Relaxed structures from a DFT study of a Si vacancy near the interface of HfO2/SiO2 on Si0.75Ge0.25(001) strained to Si

They can include metastable forms and reference structures, such as a clean host or a free molecule. Learned potentials proposed many of the starting structures, and made any amorphous part.

A periodic cell (Ge22H4Hf33O130Si99, charge -1, net moment 1 μB), relaxed in r2SCAN:
288
Lattice="10.8885 0 0 0 10.8885 0 1.0626 -0.3853 38.1647" pbc="T T T"
O 2.738 2.838 0.089
O 8.271 8.166 0.118
Si 9.378 9.352 0.077
Si 3.805 4.072 0.25
O 2.318 8.226 0.264
Si 3.666 9.163 0.3
Si 1.55 1.749 0.36
Si 7.195 6.98 0.401
Si 7.393 1.85 0.515
Si 9.083 3.57 0.508
O 10.798 8.765 0.537
Si 1.048 7.921 1.41
Ge 5.429 8.09 1.537
Si 8.408 0.035 1.622
Ge 2.849 0.09 1.567
Si 5.568 2.923 1.604
Si 2.579 5.723 1.62
Ge 10.881 2.711 1.787
Ge 8.362 5.441 1.76
Si 4.318 1.399 2.928
Si 10.018 6.811 2.859
Ge 6.927 9.517 2.897
Ge 1.504 4.135 3.043
Si 6.938 4.111 3.121
Si 4.201 6.721 3.053
Si 1.656 9.501 3.071
Si 9.717 1.214 3.166
Ge 8.436 8.092 4.23
Si 5.617 0.003 4.347
Ge 2.915 2.68 4.368
Si 8.336 2.681 4.418
Si 5.6 5.446 4.468
Si 0.163 5.46 4.459
Si 2.993 8.18 4.455
Si 0.237 10.774 4.457
Si 6.966 1.332 5.739
Si 9.697 9.463 5.739
Si 1.562 1.313 5.8
Si 4.242 4.071 5.774
Si 9.712 4.058 5.796
Si 1.562 6.814 5.751
Si 7.032 6.809 5.756
Si 4.33 9.537 5.816
Ge 8.35 -0.031 7.123
Ge 5.593 2.679 7.132
Si 8.37 5.443 7.149
Ge 11.044 8.108 7.147
Si 2.952 0.008 7.173
Si 0.2 2.695 7.161
Ge 2.902 5.452 7.162
Si 5.698 8.167 7.17
Si 9.73 1.332 8.523
Si 1.539 4.072 8.546
Ge 6.978 4.086 8.53
Si 4.323 6.793 8.533
Ge 1.548 9.524 8.531
Si 4.279 1.342 8.588
Si 9.703 6.761 8.583
Si 7.023 9.508 8.574
Si 5.683 -0.003 9.931
Si 11.03 -0.034 9.91
Ge 8.347 2.669 9.938
Si 2.94 2.765 9.906
Si 5.622 5.437 9.943
Si 11.083 5.416 9.94
Ge 2.954 8.141 9.944
Si 8.367 8.152 9.95
Si 1.545 1.362 11.133
Si 9.692 4.081 11.279
Si 1.554 6.775 11.322
Si 6.979 6.798 11.286
Si 4.36 9.531 11.283
Si 6.994 1.315 11.394
Si 4.301 4.086 11.361
Si 9.697 9.511 11.361
Ge 2.95 0.075 12.512
Ge 11.048 2.629 12.545
Ge 8.328 5.444 12.693
Si 2.967 5.505 12.706
Si 11.097 8.149 12.688
Ge 5.672 8.16 12.745
Si 8.332 -0.052 12.799
Si 5.655 2.703 12.764
Ge 1.554 4.041 13.888
Si 1.641 9.566 13.888
Si 4.281 1.302 14.079
Si 9.762 1.291 14.072
Si 9.738 6.818 14.082
Si 6.978 4.074 14.166
Si 4.228 6.883 14.19
Ge 7.027 9.494 14.348
Si 2.636 2.475 15.234
Si 10.911 5.181 15.237
Si 0.542 0.152 15.307
Si 8.706 2.942 15.326
Si 3.255 8.743 15.364
Si 5.05 10.39 15.405
Si 5.835 5.733 15.45
Si 8.247 7.806 15.627
O 1.565 1.35 15.76
O 9.811 4.073 15.819
O 7.059 6.722 15.904
H 0.791 5.791 16.344
O 3.068 3.277 16.584
O 8.173 2.172 16.673
O 11.184 10.227 16.723
H 5.288 -0.068 16.815
O 2.475 8.63 16.844
O 5.111 5.387 16.878
O 8.895 8.05 17.13
Si 1.272 9.343 17.69
Si 2.599 3.355 18.126
O 6.485 3.542 18.069
Si 7.864 2.7 18.167
O 1.074 3.953 18.248
O 10.031 5.887 18.177
Si 5.315 4.638 18.282
Si 9.784 7.479 18.365
O 11.217 8.229 18.393
O 9.234 3.442 18.67
O 2.686 1.879 18.756
O 3.831 4.194 18.803
Si 10.508 4.467 18.816
O 1.951 10.242 18.858
O 7.452 1.486 19.13
O 5.941 5.568 19.458
Si 2.063 0.737 19.694
O 9.005 7.726 19.8
O 0.564 1.266 20.063
O 6.668 10.062 20.152
Si 7.532 0.538 20.42
O 10.734 4.715 20.39
O 9.126 0.248 20.618
O 2.923 0.556 21.048
Si 6.388 5.18 20.967
Si 10.39 1.025 21.229
O 7.834 4.524 21.242
Si 9.201 7.982 21.392
Hf 6.002 8.79 21.48
O 5.288 4.148 21.604
O 6.387 6.652 21.675
O 7.071 1.21 21.808
O 3.255 5.748 21.833
O 10.37 8.944 21.756
Hf 9.72 4.455 21.994
O 4.149 8.222 22.046
O 10.032 2.409 22.073
O 9.327 6.571 22.246
O 7.861 8.562 22.222
O 2.854 3.132 22.333
O 1.551 7.686 22.322
Si 3.892 4.355 22.36
O 11.043 0.273 22.511
Si 3.016 7.176 22.538
O 5.395 10.27 22.74
Hf 3.149 1.025 22.955
O 11.295 4.806 23.312
Hf 0.695 9.226 23.295
Hf 7.585 6.629 23.499
O 2.586 9.944 23.457
Hf 6.58 0.846 23.697
O 4.906 1.954 23.743
O 1.593 1.806 23.902
O 3.843 4.59 24.018
O 6.471 5.002 23.982
Hf 10.438 1.532 24.134
O 8.862 4.86 24.118
O 8.411 1.975 24.171
O 3.352 7.199 24.212
O 5.883 7.612 24.202
Hf 1.846 3.821 24.343
Hf 4.442 9.188 24.291
O 11.468 7.822 24.828
Hf 10.435 6.029 24.898
O 8.736 7.451 24.948
O 10.639 10.593 24.904
O 6.221 10.146 25.054
O 3.717 0.335 25.212
Hf 7.505 3.602 25.176
Hf 5.041 5.918 25.152
O 11.005 3.069 25.428
O 1.385 5.475 25.632
O 6.582 1.669 25.706
Hf 4.543 2.197 25.882
O 2.72 3.007 26.07
O 5.591 4.007 26.093
Hf 2.163 7.309 26.183
O 3.719 8.77 26.192
O 6.707 6.268 26.479
O 3.766 6.017 26.679
O 8.602 9.773 26.683
O 9.798 5.996 26.772
Hf 6.817 -0.24 26.92
Hf 8.304 7.587 26.943
O 1.455 0.773 27.01
O 1.283 9.117 27.029
Hf 10.521 10.416 26.963
O 8.002 3.756 27.064
Hf 3.018 10.473 27.062
O 9.925 1.451 27.193
Hf 0.947 2.713 27.336
O 4.691 0.889 27.507
O 6.496 8.812 27.698
Hf 6.515 4.915 28.053
O 1.959 6.909 28.239
O 9.977 7.952 28.178
O 7.268 1.141 28.347
O 10.393 3.914 28.36
Hf 8.882 2.492 28.543
O 2.245 3.793 28.493
O 4.911 3.674 28.615
Hf 3.385 5.47 28.683
O 8.028 6.176 28.704
Hf 9.96 5.852 28.916
O 5.239 6.386 29.008
O 2.765 9.735 29.02
O 10.619 10.34 29.041
Hf 0.837 8.516 29.142
Hf 5.605 1.89 29.375
O 0.923 1.87 29.513
Hf 5.785 8.326 29.534
O 7.306 3.473 29.562
O 5.43 10.5 29.806
O 3.734 1.52 30.051
O 11.083 6.928 30.262
O 9.279 1.878 30.433
Hf 2.354 2.976 30.386
O 7.402 8.202 30.509
O 2.907 5.106 30.562
Hf 3.623 10.378 30.661
Hf 10.9 0.49 30.765
O 9.553 4.67 30.891
O 4.408 8.472 30.996
O 0.91 9.363 31.046
O 5.84 2.53 31.401
Hf 7.934 3.247 31.56
O 1.949 0.871 31.758
O 1.056 3.674 31.837
Si 10.58 4.494 32.121
Si 7.731 8.4 32.081
O 7.075 4.933 32.21
O 3.494 3.383 32.252
O 9.193 7.846 32.343
Hf 11.189 7.849 32.299
O 2.418 7.201 32.398
O 7.471 9.947 32.442
O 9.872 0.118 32.462
Si 4.832 2.613 32.692
Hf 2.522 5.188 32.686
O 7.778 1.702 32.769
O 11.243 5.798 32.795
O 3.236 9.845 32.788
O 6.516 7.585 32.891
O 4.271 1.121 33.042
Si 8.384 0.249 33.088
Si 2.762 0.469 33.139
O 4.74 5.945 33.104
Hf 4.094 7.959 33.068
O 9.735 3.568 33.195
Si 6.391 5.933 33.246
O 5.419 3.344 34.024
O 11.256 8.68 34.071
O 1.936 0.722 34.464
O 2.479 5.323 34.636
O 7.222 5.819 34.638
O 8.164 0.065 34.7
Si 9.973 3.386 34.865
O 3.485 7.769 34.93
O 11.498 2.829 35.171
O 9.334 7.391 35.334
O 8.766 2.475 35.387
O 9.67 4.865 35.407
O 3.44 2.541 35.456
Si 10.789 8.138 35.516
Si 1.936 1.905 35.59
Si 5.056 2.848 35.563
Si 8.529 6.018 35.606
Si 7.75 1.244 35.731
O 6.152 1.634 35.712
Si 2.587 6.594 35.684
O 1.054 7.089 35.998
O 10.601 9.307 36.638
O 5.293 3.888 36.792
O 1.843 1.222 37.046
O 7.914 5.945 37.096
H 5.158 9.073 37.072
O 8.073 0.775 37.225
H 10.672 3.541 37.337

A periodic cell (Ge22H4Hf33O130Si99, charge -2), relaxed in r2SCAN:
288
Lattice="10.8885 0 0 0 10.8885 0 1.0626 -0.3853 38.1647" pbc="T T T"
O 2.803 2.761 0.089
O 8.546 7.983 0.137
Si 9.738 9.092 0.095
O 0.336 8.387 0.193
Si 3.917 3.955 0.273
Si 1.81 7.601 0.35
Si 3.668 9.125 0.327
Si 1.575 1.712 0.368
Si 7.304 6.952 0.431
Si 7.517 1.718 0.546
Si 9.087 3.559 0.558
Ge 5.517 8.124 1.526
Si 5.63 2.767 1.632
Si 2.759 5.682 1.614
Ge 2.697 10.845 1.631
Si 8.644 10.773 1.613
Ge 10.924 2.727 1.788
Ge 8.359 5.407 1.867
Si 4.244 1.321 2.905
Si 9.966 6.931 2.925
Ge 7.001 9.536 2.909
Ge 1.477 4.217 3.04
Si 1.365 9.31 2.99
Si 6.899 4.056 3.139
Si 4.264 6.773 3.074
Si 9.775 1.213 3.191
Si 5.604 -0.002 4.328
Ge 2.886 2.694 4.338
Ge 8.377 8.065 4.326
Si 8.333 2.66 4.422
Si 2.901 8.203 4.387
Si 5.59 5.431 4.486
Si 10.995 5.515 4.462
Si 0.268 10.753 4.488
Si 6.951 1.319 5.737
Si 1.555 6.811 5.748
Si 1.546 1.329 5.808
Si 4.213 4.063 5.771
Si 9.712 4.053 5.794
Si 6.985 6.796 5.812
Si 4.289 9.512 5.772
Si 9.677 9.48 5.761
Ge 8.324 -0.034 7.143
Ge 5.582 2.679 7.125
Ge 11.036 8.112 7.145
Si 2.953 0.015 7.154
Si 11.072 2.695 7.174
Ge 2.877 5.445 7.166
Si 8.364 5.435 7.158
Si 5.637 8.162 7.182
Si 9.71 1.331 8.531
Ge 6.964 4.083 8.534
Ge 1.54 9.533 8.522
Si 4.27 1.338 8.585
Si 1.516 4.072 8.558
Si 4.289 6.786 8.55
Si 9.696 6.764 8.585
Si 6.989 9.499 8.577
Si 5.667 -0.003 9.939
Si 11.016 -0.036 9.91
Ge 8.331 2.67 9.947
Si 2.926 2.761 9.905
Si 5.607 5.436 9.946
Si 8.35 8.152 9.948
Si 11.069 5.423 9.952
Ge 2.928 8.145 9.951
Si 1.531 1.361 11.135
Si 9.676 4.084 11.284
Si 1.533 6.783 11.334
Si 6.965 6.798 11.287
Si 4.341 9.531 11.287
Si 6.98 1.315 11.401
Si 4.287 4.084 11.362
Si 9.683 9.509 11.36
Ge 2.933 0.076 12.519
Ge 11.036 2.631 12.546
Ge 8.315 5.449 12.697
Si 2.954 5.508 12.707
Ge 5.658 8.161 12.747
Si 11.079 8.155 12.701
Si 8.322 -0.051 12.801
Si 5.641 2.704 12.769
Ge 1.543 4.043 13.89
Si 1.626 9.569 13.902
Si 4.269 1.303 14.084
Si 9.752 1.292 14.076
Si 9.724 6.819 14.091
Si 6.966 4.077 14.168
Si 4.217 6.883 14.195
Ge 7.016 9.494 14.349
Si 2.626 2.478 15.236
Si 10.9 5.182 15.238
Si 0.533 0.16 15.318
Si 8.697 2.948 15.323
Si 3.246 8.744 15.368
Si 5.04 10.39 15.409
Si 5.828 5.737 15.452
Si 8.234 7.808 15.63
O 1.554 1.36 15.779
O 9.802 4.074 15.831
O 7.046 6.726 15.925
H 0.779 5.789 16.35
O 3.066 3.282 16.588
O 8.161 2.183 16.676
O 11.178 10.238 16.741
H 5.275 -0.07 16.821
O 5.106 5.384 16.883
O 2.47 8.634 16.857
O 8.886 8.055 17.137
Si 1.268 9.349 17.697
Si 2.598 3.359 18.126
O 6.48 3.546 18.1
Si 7.862 2.706 18.169
O 10.026 5.892 18.187
O 1.073 3.953 18.256
Si 5.309 4.644 18.288
Si 9.779 7.485 18.365
O 11.212 8.234 18.404
O 9.232 3.444 18.681
O 2.69 1.882 18.759
O 3.826 4.198 18.813
Si 10.506 4.471 18.817
O 1.947 10.243 18.873
O 7.459 1.482 19.126
O 5.932 5.581 19.463
Si 2.066 0.743 19.697
O 9.001 7.731 19.805
O 0.569 1.279 20.067
O 6.676 10.064 20.152
Si 7.54 0.541 20.417
O 10.735 4.72 20.393
O 9.133 0.252 20.62
Si 6.389 5.189 20.968
O 2.926 0.567 21.053
Si 10.394 1.034 21.23
O 7.835 4.534 21.242
Si 9.203 7.989 21.393
Hf 6.006 8.795 21.479
O 5.291 4.156 21.608
O 6.391 6.659 21.679
O 7.079 1.216 21.804
O 3.258 5.756 21.836
O 10.372 8.951 21.757
Hf 9.722 4.463 21.995
O 4.151 8.23 22.04
O 10.034 2.417 22.075
O 9.331 6.579 22.25
O 7.864 8.569 22.226
O 2.856 3.142 22.336
O 1.554 7.694 22.32
Si 3.895 4.363 22.363
O 11.047 0.281 22.511
Si 3.019 7.186 22.537
O 5.404 10.276 22.735
Hf 3.154 1.036 22.961
O 11.297 4.815 23.313
Hf 0.697 9.236 23.294
Hf 7.589 6.64 23.501
O 2.589 9.951 23.455
Hf 6.589 0.855 23.693
O 4.919 1.968 23.735
O 1.593 1.815 23.904
O 3.847 4.598 24.021
O 6.473 5.013 23.982
Hf 10.441 1.542 24.136
O 8.864 4.871 24.121
O 8.415 1.987 24.168
O 3.356 7.209 24.21
O 5.886 7.623 24.201
Hf 1.849 3.829 24.345
Hf 4.446 9.201 24.289
O 11.47 7.83 24.825
Hf 10.438 6.038 24.9
O 8.74 7.463 24.949
O 10.639 10.6 24.899
O 6.223 10.158 25.052
O 3.721 0.348 25.2
Hf 7.505 3.612 25.175
Hf 5.045 5.929 25.153
O 11.007 3.081 25.427
O 1.389 5.487 25.631
O 6.587 1.681 25.703
Hf 4.543 2.21 25.87
O 2.72 3.02 26.074
O 5.593 4.019 26.095
Hf 2.168 7.323 26.179
O 3.723 8.782 26.19
O 6.71 6.281 26.478
O 3.77 6.029 26.676
O 8.601 9.788 26.683
O 9.803 6.01 26.773
Hf 6.81 -0.223 26.918
Hf 8.306 7.603 26.945
O 1.455 0.786 26.999
O 1.284 9.13 27.021
Hf 10.52 10.429 26.959
O 8.005 3.773 27.061
Hf 3.021 10.489 27.054
O 9.925 1.464 27.186
Hf 0.952 2.726 27.339
O 4.703 0.9 27.498
O 6.495 8.825 27.692
Hf 6.52 4.93 28.056
O 1.974 6.931 28.235
O 9.979 7.968 28.176
O 7.274 1.155 28.346
O 10.395 3.928 28.356
Hf 8.884 2.507 28.537
O 2.245 3.821 28.49
O 4.914 3.701 28.626
Hf 3.395 5.489 28.684
O 8.031 6.193 28.705
Hf 9.963 5.863 28.918
O 5.245 6.407 29.004
O 2.766 9.759 29.012
O 10.624 10.354 29.032
Hf 0.843 8.529 29.133
Hf 5.612 1.908 29.373
O 0.937 1.888 29.494
Hf 5.778 8.352 29.526
O 7.315 3.49 29.561
O 5.431 10.521 29.807
O 3.737 1.539 30.035
O 11.098 6.937 30.248
O 9.293 1.898 30.422
Hf 2.364 2.996 30.38
O 7.394 8.235 30.497
O 2.921 5.121 30.563
Hf 3.618 10.403 30.658
Hf 10.913 0.508 30.751
O 9.567 4.684 30.892
O 4.393 8.491 30.982
O 0.918 9.374 31.033
O 5.851 2.537 31.396
Hf 7.947 3.257 31.565
O 1.957 0.886 31.741
O 1.067 3.681 31.831
Si 10.591 4.504 32.125
Si 7.743 8.399 32.069
O 3.509 3.391 32.245
O 7.086 4.94 32.219
O 9.195 7.804 32.287
Hf 11.194 7.862 32.288
O 9.89 0.142 32.434
O 2.412 7.211 32.393
O 7.507 9.943 32.454
Si 4.845 2.616 32.691
Hf 2.538 5.192 32.686
O 7.79 1.701 32.756
O 11.264 5.806 32.796
O 3.223 9.858 32.783
O 6.523 7.593 32.877
O 4.275 1.121 33.017
Si 8.413 0.258 33.086
Si 2.758 0.486 33.134
O 4.742 5.963 33.075
Hf 4.092 7.976 33.052
O 9.748 3.578 33.196
Si 6.39 5.943 33.246
O 5.439 3.332 34.023
O 11.134 8.808 34.003
O 1.929 0.763 34.448
O 2.578 5.3 34.638
O 8.234 0.078 34.696
O 7.184 5.832 34.655
Si 9.984 3.422 34.88
O 3.437 7.785 34.886
O 11.519 2.876 35.177
O 9.243 7.463 35.291
O 8.784 2.498 35.392
O 9.656 4.915 35.373
Si 10.722 8.17 35.431
O 3.473 2.53 35.451
Si 1.951 1.932 35.599
Si 5.094 2.817 35.569
Si 8.506 6.056 35.606
Si 2.499 6.624 35.587
Si 7.798 1.242 35.743
O 6.192 1.598 35.685
O 11.82 7.008 35.669
O 10.744 9.214 36.674
O 5.361 3.828 36.806
O 1.852 1.238 37.043
O 7.947 5.978 37.11
O 2.994 6.352 37.087
H 5.135 9.111 37.099
O 8.135 0.756 37.221
H 10.621 3.555 37.368

A periodic cell (Ge22H4Hf33O130Si99, charge -2), relaxed in r2SCAN:
288
Lattice="10.8885 0 0 0 10.8885 0 1.0626 -0.3853 38.1647" pbc="T T T"
O 2.733 2.828 0.099
O 8.618 7.93 0.094
Si 10.055 8.744 0.125
Si 3.851 4.018 0.266
Si 3.594 9.114 0.279
Si 1.543 1.731 0.377
Si 7.328 6.973 0.411
Si 1.595 7.689 0.441
Si 7.463 1.803 0.56
Si 9.068 3.602 0.557
O 9.726 10.103 0.987
Ge 5.502 8.163 1.469
Ge 2.718 -0.007 1.586
Si 5.573 2.842 1.621
Si 2.703 5.756 1.599
Si 8.535 0.06 1.792
Ge 10.886 2.747 1.798
Ge 8.329 5.434 1.877
Si 4.22 1.369 2.895
Si 9.925 6.987 2.883
Si 1.36 9.305 2.866
Ge 6.932 9.567 2.92
Ge 1.447 4.258 3.018
Si 4.251 6.817 3.038
Si 6.86 4.101 3.146
Si 9.727 1.342 3.301
Si 5.563 0.046 4.332
Ge 2.849 2.732 4.322
Ge 8.336 8.1 4.311
Si 2.878 8.246 4.342
Si 10.967 5.57 4.43
Si 0.239 10.746 4.425
Si 8.283 2.759 4.489
Si 5.549 5.474 4.479
Si 6.912 1.36 5.748
Si 1.533 6.857 5.72
Si 9.649 9.512 5.739
Si 1.513 1.335 5.768
Si 4.176 4.097 5.761
Si 9.684 4.141 5.81
Si 6.949 6.834 5.806
Si 4.243 9.557 5.761
Ge 8.299 -0.001 7.13
Si 2.917 0.055 7.149
Ge 5.542 2.718 7.128
Si 11.041 2.723 7.141
Ge 2.841 5.484 7.149
Ge 11.01 8.148 7.127
Si 8.33 5.495 7.175
Si 5.598 8.202 7.167
Si 9.682 1.369 8.516
Si 1.487 4.098 8.536
Ge 6.934 4.121 8.531
Si 4.256 6.82 8.537
Ge 1.507 9.568 8.513
Si 4.236 1.374 8.584
Si 9.672 6.814 8.587
Si 6.958 9.534 8.563
Si 5.639 0.029 9.931
Si 10.986 0.002 9.9
Ge 8.303 2.703 9.938
Si 2.895 2.797 9.899
Si 11.041 5.45 9.937
Si 5.575 5.473 9.94
Ge 2.897 8.178 9.941
Si 8.319 8.194 9.945
Si 1.502 1.394 11.127
Si 9.651 4.114 11.276
Si 1.507 6.809 11.323
Si 6.938 6.831 11.281
Si 4.315 9.559 11.28
Si 6.954 1.345 11.394
Si 4.258 4.118 11.356
Si 9.652 9.549 11.356
Ge 2.906 0.105 12.507
Ge 11.01 2.662 12.542
Si 2.927 5.537 12.704
Ge 8.288 5.479 12.689
Ge 5.633 8.191 12.745
Si 11.05 8.184 12.687
Si 8.295 -0.017 12.801
Si 5.614 2.734 12.759
Ge 1.519 4.07 13.891
Si 1.602 9.594 13.889
Si 4.244 1.328 14.072
Si 9.73 1.321 14.074
Si 9.699 6.848 14.082
Si 6.944 4.102 14.16
Si 4.196 6.905 14.193
Ge 6.993 9.523 14.349
Si 2.606 2.5 15.232
Si 10.874 5.212 15.234
Si 0.512 0.183 15.312
Si 8.675 2.975 15.32
Si 3.224 8.767 15.355
Si 5.013 10.417 15.401
Si 5.809 5.756 15.45
Si 8.213 7.832 15.629
O 1.534 1.382 15.775
O 9.774 4.107 15.829
O 7.023 6.753 15.921
H 0.749 5.822 16.346
O 3.057 3.293 16.587
O 8.142 2.205 16.672
O 11.159 10.259 16.736
H 5.239 -0.039 16.814
O 2.446 8.649 16.843
O 5.105 5.389 16.887
O 8.867 8.063 17.14
Si 1.249 9.365 17.686
Si 2.589 3.37 18.124
O 6.462 3.54 18.12
Si 7.853 2.711 18.172
O 1.062 3.962 18.249
O 10.019 5.904 18.196
Si 5.301 4.65 18.293
Si 9.766 7.496 18.366
O 11.194 8.254 18.4
O 9.222 3.455 18.678
O 2.684 1.896 18.763
O 3.814 4.213 18.815
Si 10.498 4.478 18.815
O 1.94 10.255 18.861
O 7.471 1.478 19.127
O 5.93 5.585 19.469
Si 2.064 0.748 19.693
O 8.993 7.737 19.811
O 0.569 1.28 20.073
O 6.681 10.06 20.157
Si 7.544 0.539 20.42
O 10.735 4.716 20.393
O 9.136 0.244 20.63
O 2.929 0.56 21.046
Si 6.398 5.183 20.968
Si 10.398 1.026 21.238
O 7.843 4.526 21.24
Si 9.206 7.982 21.399
Hf 6.017 8.785 21.48
O 5.302 4.147 21.608
O 6.403 6.651 21.685
O 7.08 1.212 21.807
O 3.269 5.745 21.836
O 10.381 8.938 21.765
Hf 9.729 4.453 21.997
O 10.042 2.408 22.085
O 4.166 8.217 22.055
O 7.87 8.565 22.237
O 2.87 3.129 22.338
O 9.335 6.57 22.251
O 1.567 7.683 22.323
Si 3.907 4.352 22.363
O 11.055 0.268 22.515
Si 3.031 7.171 22.543
O 5.406 10.267 22.739
Hf 3.166 1.018 22.953
O 11.311 4.8 23.315
Hf 0.709 9.222 23.3
Hf 7.6 6.624 23.509
O 2.601 9.939 23.458
Hf 6.597 0.841 23.696
O 4.923 1.949 23.746
O 1.61 1.796 23.903
O 3.859 4.588 24.02
O 6.489 4.994 23.985
Hf 10.455 1.524 24.143
O 8.879 4.854 24.124
O 8.428 1.965 24.175
O 3.367 7.193 24.217
O 5.899 7.603 24.216
Hf 1.863 3.812 24.345
Hf 4.46 9.182 24.293
O 11.486 7.812 24.83
Hf 10.453 6.019 24.904
O 10.655 10.58 24.904
O 8.755 7.442 24.957
O 6.248 10.136 25.048
O 3.743 0.32 25.212
Hf 7.522 3.593 25.181
Hf 5.061 5.905 25.16
O 11.027 3.06 25.431
O 1.406 5.466 25.634
O 6.602 1.658 25.707
Hf 4.564 2.182 25.887
O 2.742 2.994 26.068
O 5.609 3.992 26.094
Hf 2.187 7.298 26.183
O 3.742 8.759 26.195
O 6.732 6.249 26.486
O 3.787 6.003 26.682
O 8.623 9.758 26.691
O 9.819 5.982 26.777
Hf 6.837 -0.252 26.918
O 1.479 0.759 26.999
Hf 8.327 7.572 26.954
O 1.306 9.103 27.028
Hf 10.543 10.403 26.966
O 8.023 3.743 27.067
Hf 3.041 10.459 27.068
O 9.948 1.436 27.187
Hf 0.976 2.699 27.343
O 4.72 0.868 27.506
O 6.508 8.801 27.695
Hf 6.543 4.9 28.067
O 2 6.907 28.24
O 9.999 7.936 28.184
O 7.297 1.125 28.345
O 10.418 3.898 28.354
Hf 8.908 2.477 28.544
O 2.272 3.793 28.488
O 4.942 3.66 28.625
Hf 3.414 5.465 28.693
O 8.053 6.163 28.715
Hf 9.986 5.831 28.927
O 5.268 6.376 29.012
O 2.788 9.734 29.023
O 10.647 10.326 29.038
Hf 0.862 8.499 29.14
Hf 5.641 1.873 29.387
O 0.963 1.855 29.496
Hf 5.807 8.326 29.539
O 7.342 3.458 29.568
O 5.458 10.491 29.818
O 3.765 1.505 30.039
O 11.129 6.899 30.247
O 9.318 1.861 30.425
Hf 2.393 2.962 30.38
O 7.433 8.224 30.495
O 2.942 5.083 30.569
Hf 3.643 10.369 30.673
Hf 10.941 0.477 30.763
O 9.607 4.645 30.886
O 4.418 8.46 30.988
O 0.937 9.336 31.04
O 5.884 2.496 31.404
Hf 7.981 3.22 31.576
O 1.989 0.838 31.742
O 1.097 3.616 31.839
Si 10.631 4.455 32.119
Si 7.787 8.37 32.07
O 3.543 3.348 32.236
O 7.128 4.908 32.216
O 9.234 7.759 32.284
Hf 11.236 7.815 32.297
O 2.448 7.166 32.411
O 9.93 0.132 32.457
O 7.56 9.911 32.467
Si 4.874 2.573 32.697
Hf 2.585 5.145 32.705
O 7.817 1.669 32.768
O 11.317 5.751 32.786
O 3.244 9.816 32.801
O 6.559 7.567 32.865
O 4.299 1.078 33.019
O 4.783 5.932 33.044
Si 8.45 0.232 33.109
Si 2.779 0.447 33.146
Hf 4.124 7.938 33.07
O 9.766 3.548 33.19
Si 6.427 5.918 33.233
O 5.46 3.297 34.025
O 11.172 8.776 34.001
O 1.937 0.738 34.449
O 7.21 5.824 34.648
O 8.249 0.056 34.718
O 2.73 5.191 34.657
Si 10.001 3.402 34.878
O 3.486 7.699 34.899
O 11.539 2.866 35.167
O 9.293 7.442 35.305
O 3.494 2.476 35.45
O 8.808 2.473 35.392
O 9.658 4.89 35.365
O 11.841 6.79 35.446
Si 10.823 8.044 35.403
Si 1.961 1.911 35.599
Si 5.104 2.802 35.577
Si 8.527 6.045 35.607
Si 2.543 6.528 35.588
O 6.215 1.597 35.715
Si 7.818 1.226 35.763
O 11.112 8.935 36.71
O 5.334 3.84 36.798
O 1.831 1.243 37.049
H 5.062 9.091 37.047
O 7.951 5.975 37.103
O 2.852 6.399 37.147
O 8.164 0.753 37.244
H 10.612 3.612 37.374
